Calculated properties

AlGaS2Se (space group Cm, monoclinic), biaxially strained by +1% in the (100) plane by SG4 => lowest optical phonon frequency at Γ (imaginary shown as negative) 81.71 cm⁻¹, direction-averaged optical dielectric constant 6.039, long-wavelength index of refraction (isotropic average) 2.458
CoCuTi2 (space group Imm2, orthorhombic), same cell size and shape as CoCuAl2 by r2SCAN (remark: without LO-TO splitting) => highest Γ-point phonon frequency 362 cm⁻¹
Au2GaNb (space group Cmmm, orthorhombic) by PBEsol => density of states within about 0.4 eV of the Fermi energy 0.532 states/eV per atom
Cd4Se5TeZn2 (space group Cm, monoclinic) by PBEsol => atomic volume 27.1 Å³/atom
MgPbSe2 (space group P-3m1) by r2SCAN => calculated energy gap 0.88 eV
BrHTeTi (space group R3m, rhombohedral) by HSE06+D3(BJ) => average electron effective mass 0.80 mₑ
Ba2SrTe3 (space group P-3m1, trigonal) by evGW0@r²SCAN => calculated lowest direct bandgap 3.610 eV
SrGaB2O6 (space group R-3), -0.5% biaxial strain in the (0001) plane by r2SCAN => ε_⊥ (normal to the (0001) plane) 0.674 %
Hf3S2Se3Te (space group P3m1) by TASK (remark: doubtful: so small a gap may close between the k-points) => calculated energy gap 0.02 eV
AlGaN2 (space group R3m, rhombohedral), P = 4 GPa by DD-r²SCANH => calculated energy gap 4.79 eV
CdI4Li2 (space group P-42m, tetragonal), biaxially strained by +2.4% in the (001) plane by r2SCAN => lowest optical phonon frequency at Γ (imaginary shown as negative) 40.07 cm⁻¹, direction-averaged optical dielectric constant 3.410, long-wavelength index of refraction (isotropic average) 1.847, Δn (n_e − n_o) -0.003
BaF6Si (space group R-3m, rhombohedral), +1% [0001] uniaxial strain by LDA => lowest optical phonon frequency at Γ (imaginary shown as negative) -68.23 cm⁻¹
InAlP2 (space group P-4m2), +1.5% biaxial strain in the (110) plane by PBEsol => energy difference ΔE with respect to the unstrained lattice 3.251 meV/atom, average in-plane stress (σ_xx + σ_yy)/2 (tensile > 0) 1.506 GPa
SrMgBiH (space group P4/nmm) by HSE06 => atomic volume 24.1 Å³/atom
AlLa2O6Ru (space group R-3, rhombohedral) by MACE-MPA-0 (machine-learned potential) => elastic stiffness constant C44 56.18 GPa, Hill-averaged Poisson ratio 0.361, longitudinal sound speed in the polycrystalline material 5.948 km s⁻¹, polycrystalline shear wave velocity 2.776 km s⁻¹, Debye temperature (elastic) 406.8 K
Ga3Hf2Ni (space group R-3m, rhombohedral) by r2SCAN => atomic volume 15.7 Å³/atom
HgZnS2 (space group I-42d) by r²SCAN+D3(BJ)-ATM => hole effective mass m_h* harmonically averaged over directions 0.290 mₑ
Bi3O2S3 (space group I4/mmm, tetragonal), -1.5% [100] uniaxial strain by r²SCAN+D3(BJ)-ATM => energy difference ΔE with respect to the unstrained lattice 1.491 meV/atom, applied uniaxial stress (σ > 0 for tension) -1.544 GPa
B4NP2As (space group Pm) by LDA (remark: doubtful: it includes the strain energy of another functional's geometry) => formation energy -0.27 eV per atom
Al2As3Ga2Sb (space group Pmm2, orthorhombic), biaxially strained by -0.75% in the (001) plane by r2SCAN => lowest optical phonon frequency at Γ (imaginary shown as negative) 59.52 cm⁻¹
Ag3FrP2Rb2 (space group R-3m, rhombohedral) by PET-MAD-S 1.6 (machine-learned potential) => formation energy -0.39 eV per atom
Pd5Sn (space group R32) by vdW-DF3-opt2 => density of states within about 0.2 eV of the Fermi energy 0.648 states/eV per atom
AlAs2Ga4Sb3 (space group Imm2, orthorhombic) by rev-vdW-DF2 (remark: doubtful: it includes the strain energy of another functional's geometry) => formation energy -0.19 eV per atom
AsGaIn3P3 (space group Amm2, orthorhombic), biaxially strained by +1% in the (001) plane by DD-r²SCANH => calculated energy gap 1.24 eV